DFT results

* K2TlBr3 (Immm), (010) surface, 9.8 Å film: PET-OMat-S (machine-learned potential) surface energy 0.09 J/m²